DFT results

r2SCAN+rVV10 run on Pm-3m MgPd(110) on Pnma PtSi(011) finished: ideal work of separation (W_sep) = 2.39 J/m^2, shortest distance across the interface = 2.31 Å, CPD = -0.834 eV
r2SCAN+rVV10 run on orthorhombic Te2SO7(010) with a hexagonal LaBr3(11-20) overlayer finished: ideal work of separation (W_sep) = 0.0981 J/m^2, shortest distance across the interface = 2.51 Å, interface dipole potential = 0.306 eV
r2SCAN+rVV10 run on tetragonal ZnSnP2(110) with a hexagonal Mo2GaC(0001) overlayer (remark: this method failed a lab check: work of separation) finished: ideal work of separation (W_sep) = 3.39 J/m^2
r2SCAN+rVV10 run on cubic Si(100) with an orthorhombic Bi2SiO5(110) overlayer, lattice match 3 finished: ideal work of separation (W_sep) = 1.52 J/m^2, shortest distance across the interface = 1.66 Å, interface dipole potential = -1.62 eV
r2SCAN+rVV10 run on orthorhombic Au2O3(010) with a cubic TiIr3(110) overlayer (remark: this method failed a lab check: work of separation) finished: ideal work of separation (W_sep) = 4.97 J/m^2
r2SCAN+rVV10 run on orthorhombic ZrSi(010) with a fcc Pt(100) overlayer finished: ideal work of separation (W_sep) = 5.27 J/m^2, shortest distance across the interface = 2.33 Å, CPD = 1.28 eV
r2SCAN+rVV10 run on Pnma SrRuO3(010) on P4/mmm FePt(001) finished: ideal work of separation (W_sep) = 4.61 J/m^2, shortest distance across the interface = 1.92 Å, CPD = 0.204 eV
r2SCAN+rVV10 run on delafossite PtCoO2(11-20) with a bcc W(100) overlayer, lattice match 4 finished: ideal work of separation (W_sep) = 4.31 J/m^2, shortest distance across the interface = 2.00 Å, CPD = -0.306 eV